lanthanum yttriate [P-6m2, hexagonal], (0001) plane strained biaxially by +1.6% by PBEsol -> effective mass of electrons 0.52 m_e